DFT results

According to r2SCAN+U, Eu2MnSbO7 (space group Imma) has a μ_0M_s of 1.35 T and a spin polarisation at the Fermi level of 100 %.
According to r2SCAN meta-GGA, Hf3MoMn8 (space group P1) has a μ_0M_s of 0.033 T and a spin polarisation at the Fermi level of 21 %.
According to r2SCAN meta-GGA, Ba3Sr6In (space group P21/m) has a μ_0M_s of 0.001 T and a spin polarisation at the Fermi level of -34 %.
At the r2SCAN meta-GGA level, VFeAu (space group I4mm) shows a μ_0M_s of 0.19 T and a spin polarisation at the Fermi level of -43 %.
According to r2SCAN meta-GGA, Y6In2Ga (space group P-62m) has a μ_0M_s of 0.19 T and a spin polarisation at the Fermi level of 55 %.
According to r2SCAN meta-GGA, Ag3(AsO4)2 (space group P1) has a μ_0M_s of 0.058 T.
According to r2SCAN meta-GGA, Sc5TiCo6 (space group Cmmm) has a μ_0M_s of 0.12 T and a spin polarisation at the Fermi level of 38 %.
At the r2SCAN meta-GGA level, Ba4LaPt3O12 (space group C2/m) shows a μ_0M_s of 0.036 T and a spin polarisation at the Fermi level of -69 %.
At the r2SCAN meta-GGA level, CuMgSi4O10 (space group P4/ncc) shows a μ_0M_s of 0.062 T.
At the r2SCAN meta-GGA level, YPaV2O8 (space group I-4m2) shows a μ_0M_s of 0.14 T.
At the r2SCAN+rVV10 level, Y7BCl12 (space group R-3) shows a μ_0M_s of 0.045 T and a spin polarisation at the Fermi level of 0.0 %.
According to r2SCAN meta-GGA, CrNi3Pd (space group P-1) has a μ_0M_s of 0.32 T and a spin polarisation at the Fermi level of -40 %.
According to r2SCAN meta-GGA, CuCr4GeS8 (space group F-43m) has a μ_0M_s of 0.52 T and a spin polarisation at the Fermi level of -9 %.
At the r2SCAN+U level, MgFe2(PO4)2 (space group C2/c) shows a μ_0M_s of 0.31 T.
According to r2SCAN meta-GGA, Ba3PaO6 (space group R-3) has a μ_0M_s of 0.056 T and a spin polarisation at the Fermi level of -100 %.
At the r2SCAN meta-GGA level, Ti3WGa2 (space group P4/mmm) shows a μ_0M_s of 0.069 T and a spin polarisation at the Fermi level of -7 %.
At the r2SCAN+U level, Na2BaUF8 (space group P1) shows a μ_0M_s of 0.12 T.
According to r2SCAN+rVV10, Rb4CeAc3S8 (space group R-3m) has a μ_0M_s of 0.023 T.
At the r2SCAN meta-GGA level, Co4Ni7Ir (space group P-1) shows a μ_0M_s of 1.17 T and a spin polarisation at the Fermi level of -61 %.
According to r2SCAN meta-GGA, BaYb2O4 (space group Pnma) has a μ_0M_s of 0.22 T.
At the r2SCAN meta-GGA level, Ni3Cu2Zn2 (space group C2/m) shows a μ_0M_s of 0.11 T and a spin polarisation at the Fermi level of -30 %.
According to r2SCAN meta-GGA, BaLa8Ir5 (space group C2/m) has a μ_0M_s of 0.009 T and a spin polarisation at the Fermi level of 0.0 %.
At the r2SCAN meta-GGA level, VCrIrAl (space group F-43m) shows a μ_0M_s of 0.22 T and a spin polarisation at the Fermi level of -100 %.
According to r2SCAN+rVV10, K3LiPa3Se8 (space group R-3m) has a μ_0M_s of 0.076 T.